r2SCAN run on PdSe (palladium(II) selenide) (space group P4_2/m), Ga at the Pd position (site 2 of 3), 1 in 16 finished: mean density of states in a window of roughly ±0.4 eV centred on E_F = 0.171 states/eV per atom